With HSE06+D3, we obtain for TiBr2 in P-3m1 a computed band-gap energy of 2.38 eV.